crystal  symmetry  theory  magnetic moment [μB/atom]
K2PbSnO3  R3m  r²SCAN  0.0
BaCsF2I  No. 107  r²SCAN  0.0
BiBrSe  No. 62  r²SCAN+D4  0.0
CdClHgP  No. 12  r²SCAN+rVV10  0.0
lithium manganese telluride (LiMnTe2)  No. 123  r²SCAN  1.0
ILuO3Zr  No. 12  optB86b-vdW  0.0
LiF  P63/mmc  r²SCAN  0.0
KNbO6SrTi  No. 216  r²SCAN+rVV10  0.0
ruthenium rhodium germanide (Ru3Rh3Ge8)  No. 5  LDA  0.0
C2O7Ti2  No. 2  r²SCAN+D4  0.0
bismuth niobium oxide (BiNbO4)  No. 15  HSE06  0.0
cubic H6K2Si  No. 225  r²SCAN+rVV10  0.0